Computed values

rev-vdW-DF2//r²SCAN+rVV10 predicts that the reaction Cd(acac)* + F* + Hacac(g) → Cd(acac)2* + HF(g) at a top Cd atom (originally bonded to 7 F) on CdF$_{2}$ (111) (surface area of 1.50 nm² per cell) (remark: not checked against measurements) has a ΔE of ligand uptake of 0.21 eV.
HSE06-D3(BJ)//r²SCAN+rVV10 predicts that the reaction Hf* + PEt3(g) → Hf(PEt3)* at a top Hf atom (originally bonded to 6 F; already out on the surface, 6.3 Å from its lattice site) on fluorinated m-HfO$_{2}$($\bar{1}$11) with 18.3 F/nm² (for a reconstructed variant of the surface, lateral cell area 1.31 nm²) (remark: not checked against measurements; the surface has many rebuilt forms, and lower ones may exist; the surface is metastable, as it has a lower form) has a ΔE of ligand uptake of -2.09 eV.
HSE06-D3(BJ)//r²SCAN+rVV10 gives the reaction Sr(C2H5)* + F* + C2H6(g) → Sr(C2H5)2* + HF(g) at a top Sr atom (originally bonded to 7 F) on SrF$_{2}$ (111) (surface area of 1.29 nm² per cell) (remark: not checked against measurements) a ΔE of ligand uptake of 3.15 eV.
r²SCAN+rVV10 predicts that the reaction Sc(OCH3)* + F* + Si(CH3)3(OCH3)(g) → Sc(OCH3)2* + SiF(CH3)3(g) at a top Sc atom (originally bonded to 6 F) on ScF3(100) at its sixfold site (1.62 nm² cell) (remark: not checked against measurements) has a ΔE of ligand uptake of -0.05 eV.
ωB97M-V//r²SCAN+rVV10 gives the reaction SnH3* + F* + SiH4(g) → SnH4* + SiH3F(g) at a top Sn atom (originally bonded to 6 F) on SnF$_{4}$ (001) (surface area of 1.65 nm² per cell) (remark: not checked against measurements; a state may be metastable) a ΔE of ligand uptake of 0.14 eV.
HSE06-D3(BJ)//r²SCAN+rVV10 predicts that the reaction Pb* + F* + SiH4(g) → PbH* + SiH3F(g) at a top Pb atom (originally bonded to 7 F) on β-PbF2(111) (1.35 nm² cell) (remark: not checked against measurements; may include a rearrangement of the surface) has a ΔE of ligand uptake of 0.80 eV.
rev-vdW-DF2//r²SCAN+rVV10 gives the reaction ZrBr* + F* + SiBr4(g) → ZrBr2* + SiFBr3(g) at the added Zr atom (originally bonded to 6 F) on β-phase ZrF$_{4}$(100) with a single added ZrF$_{4}$ unit (surface area of 1.54 nm² per cell) (remark: not checked against measurements) a ΔE of ligand uptake of -0.10 eV.
RPBE//r²SCAN+rVV10 gives the reaction Zr(NMe2)2* + F* + HNMe2(g) → Zr(NMe2)3* + HF(g) at a top Zr atom (originally bonded to 6 F) on a-ZrF$_{4}$ (surface area of 1.39 nm² per cell) (remark: not checked against measurements; a state may be metastable; one site of one small amorphous model) a ΔE of ligand uptake of 1.33 eV.
RPBE//r²SCAN+rVV10 predicts that the reaction Ni(C2H5)* + Cl* + C2H6(g) → Ni(C2H5)2* + HCl(g) at the added Ni atom (originally bonded to 4 Cl) on NiCl$_{2}$(10$\bar{1}$4) with one added NiCl$_{2}$ unit (surface area of 1.44 nm² per cell) (remark: not checked against measurements) has a ΔE of ligand uptake of 1.61 eV.
RPBE//r²SCAN+rVV10 predicts that the reaction Ga(tfac)* + Htfac(g) → Ga(tfac)2* + H* (on O) (tfac = trifluoroacetylacetonate) at a top Ga atom (originally bonded to 3 O) on clean β-Ga$_{2}$O$_{3}$(010) surface (surface area of 1.37 nm² per cell) (remark: not checked against measurements; a state may be metastable; crowded by its periodic images; the surface is metastable, as it has a lower form) has a ΔE of ligand uptake of -1.23 eV.
rev-vdW-DF2//r²SCAN+rVV10 gives the reaction Al(HCOO)* + F* + HCOOH(g) → Al(HCOO)2* + HF(g) at a top Al atom (originally bonded to 5 F) on α-AlF3(11-20) (1.39 nm² cell) (remark: not checked against measurements) a ΔE of ligand uptake of -0.95 eV.
RPBE//r²SCAN+rVV10 predicts that the reaction CoCl2(NH3)* + NH3(g) → CoCl2(NH3)2* at a top Co atom (originally bonded to 5 O) on clean CoO(100) (surface area of 1.42 nm² per cell) (remark: not checked against measurements) has a ΔE of ligand uptake of -0.10 eV.
rev-vdW-DF2//r²SCAN+rVV10 gives the reaction Hf(acac)3* + F* + Hacac(g) → Hf(acac)4* + HF(g) at a top Hf atom (originally bonded to 6 F) on a-HfOF$_{2}$ (surface area of 1.39 nm² per cell) (remark: not checked against measurements; a state may be metastable; crowded by its periodic images; one site of one small amorphous model) a ΔE of ligand uptake of 0.85 eV.
r²SCAN+rVV10 gives the reaction Cu* + N2H4(g) → Cu(N2H4)* at a top Cu atom (originally bonded to 3 Cl) on CuCl (110) (surface area of 1.60 nm² per cell) (remark: not checked against measurements; the whole slab distorted, so it may not be the real surface) a ΔE of ligand uptake of -1.06 eV.
RPBE//r²SCAN+rVV10 gives the reaction Ga(C2H5)* + F* + Zn(C2H5)2(g) → Ga(C2H5)2* + ZnF(C2H5)(g) at a top Ga atom (originally bonded to 5 F) on GaF$_{3}$(01$\bar{1}$2) slab at its fivefold-coordinated site (surface area of 2.01 nm² per cell) (remark: not checked against measurements; a state may be metastable) a ΔE of ligand uptake of -0.03 eV.
rev-vdW-DF2//r²SCAN+rVV10 gives the reaction Sn* + F* + Htfac(g) → Sn(tfac)* + HF(g) (tfac = trifluoroacetylacetonate) at a top Sn atom (originally bonded to 5 O and 1 F) on fluorinated rutile SnO$_{2}$(110) (9.3 F/nm²) (surface area of 1.29 nm² per cell) (remark: not checked against measurements; sensitive to the slab's thickness) a ΔE of ligand uptake of 0.36 eV.
RPBE//r²SCAN+rVV10 predicts that the reaction Mn(NMe3)* + NMe3(g) → Mn(NMe3)2* at a top Mn atom (originally bonded to 5 Cl) on MnCl2(10-14) (1.58 nm² cell) (remark: not checked against measurements; a state may be metastable) has a ΔE of ligand uptake of 0.47 eV.
r²SCAN+rVV10 predicts that the reaction In(tfac)* + F* + Htfac(g) → In(tfac)2* + HF(g) (tfac = trifluoroacetylacetonate) at a top In atom (originally bonded to 6 F) on InF$_{3}$ (01$\bar{1}$2) (surface area of 1.17 nm² per cell) (remark: not checked against measurements; a state may be metastable) has a ΔE of ligand uptake of 0.10 eV.
HSE06-D3(BJ)//r²SCAN+rVV10 gives the reaction Cu* + PEt3(g) → Cu(PEt3)* at a top Cu atom (originally bonded to 4 Cl) on CuCl2(001) (1.67 nm² cell) (remark: not checked against measurements; a lower magnetic state may exist; a state may be metastable; its electronic state is in doubt) a ΔE of ligand uptake of -0.99 eV.
HSE06-D3(BJ)//r²SCAN+rVV10 predicts that the reaction In(OiPr)* + F* + iPrOH(g) → In(OiPr)2* + HF(g) at a top In atom (originally bonded to 3 O and 3 F) on fluorine-terminated bixbyite-type In$_{2}$O$_{3}$(111) with a F surface density of 3.4 nm⁻² (surface area of 1.78 nm² per cell) (remark: not checked against measurements) has a ΔE of ligand uptake of -0.08 eV.
RPBE//r²SCAN+rVV10 predicts that the reaction Al* + F* + HCl(g) → AlCl* + HF(g) at a top Al atom (originally bonded to 3 F and 3 O) on fluorinated alpha-Al$_{2}$O$_{3}$(0001), 10.2 F/nm² (for a reconstructed variant of the surface, lateral cell area 1.37 nm²) (remark: not checked against measurements; the surface has many rebuilt forms, and lower ones may exist) has a ΔE of ligand uptake of 0.09 eV.
r²SCAN+rVV10 predicts that the reaction Ga(Me2amd)2* + F* + H(Me2amd)(g) → Ga(Me2amd)3* + HF(g) (Me2amd = N,N'-dimethylacetamidinate) at a top Ga atom (originally bonded to 3 N and 3 F) on GaN(0001) with F at three quarters of a monolayer relative to the top Ga layer (surface area of 1.40 nm² per cell) (remark: not checked against measurements; a state may be metastable; the polar slab has an unscreened field) has a ΔE of ligand uptake of 0.23 eV.
HSE06-D3(BJ)//r²SCAN+rVV10 gives the reaction Y(OCH3)* + F* + CH3OH(g) → Y(OCH3)2* + HF(g) at a top Y atom (originally bonded to 3 O and 3 F) on fluorine-terminated bixbyite-type Y$_{2}$O$_{3}$(111) with a F surface density of 3.1 nm⁻² (surface area of 1.94 nm² per cell) (remark: not checked against measurements) a ΔE of ligand uptake of 0.48 eV.
r²SCAN+rVV10 gives the reaction Ba(CO)* + CO(g) → Ba(CO)2* at a top Ba atom (originally bonded to 7 F) on BaF$_{2}$ (111) (surface area of 1.48 nm² per cell) (remark: not checked against measurements; a state may be metastable) a ΔE of ligand uptake of -0.18 eV.
HSE06-D3(BJ)//r²SCAN+rVV10 predicts that the reaction FeI* + Cl* + HI(g) → FeI2* + HCl(g) at a top Fe atom (originally bonded to 5 Cl) on FeCl$_{2}$ (10$\bar{1}$4) (surface area of 1.50 nm² per cell) (remark: not checked against measurements) has a ΔE of ligand uptake of -0.18 eV.
HSE06-D3(BJ)//r²SCAN+rVV10 gives the reaction Ti(CH3COO)* + CH3COOH(g) → Ti(CH3COO)2* + H* (on O) at a top Ti atom (originally bonded to 5 O) on pristine (101) facet of anatase TiO$_{2}$ (surface area of 1.55 nm² per cell) (remark: not checked against measurements; a state may be metastable) a ΔE of ligand uptake of -1.08 eV.
ωB97M-V//r²SCAN+rVV10 predicts that the reaction Mg* + F* + iPrOH(g) → Mg(OiPr)* + HF(g) at a top Mg atom (originally bonded to 5 F) on MgF2(110) (1.58 nm² cell) (remark: not checked against measurements) has a ΔE of ligand uptake of 0.29 eV.
RPBE//r²SCAN+rVV10 gives the reaction Pd(CF3COO)* + Cl* + CF3COOH(g) → Pd(CF3COO)2* + HCl(g) at a top Pd atom (originally bonded to 4 Cl) on α-PdCl2(110) (1.55 nm² cell) (remark: not checked against measurements) a ΔE of ligand uptake of 0.60 eV.
RPBE//r²SCAN+rVV10 predicts that the reaction Cr* + F* + Sn(acac)2(g) → Cr(acac)* + SnF(acac)(g) at a top Cr atom (originally bonded to 5 F) on CrF$_{3}$(01$\bar{1}$2) slab at its fivefold-coordinated site (surface area of 1.27 nm² per cell) (remark: not checked against measurements) has a ΔE of ligand uptake of -0.61 eV.
r²SCAN+rVV10 predicts that the reaction Si(acac)2* + Hacac(g) → Si(acac)3* + H* (on O) at a top Si atom (originally bonded to 4 O) on amorphous SiO$_{2}$ (1.4 free OH per nm²) (surface area of 1.45 nm² per cell) (remark: not checked against measurements; a state may be metastable; another Si also takes a fifth neighbour, which the equation doesn't show; crowded by its periodic images; one patch of a glass that a learned potential made; the site is in a strained three-membered ring; the surface is metastable, as it has a lower form) has a ΔE of ligand uptake of -0.59 eV.
HSE06-D3(BJ)//r²SCAN+rVV10 gives the reaction Fe* + F* + Hacac(g) → Fe(acac)* + HF(g) at a top Fe atom (originally bonded to 5 F) on FeF$_{3}$(01$\bar{1}$2) slab at its fivefold-coordinated site (surface area of 1.33 nm² per cell) (remark: not checked against measurements) a ΔE of ligand uptake of -0.74 eV.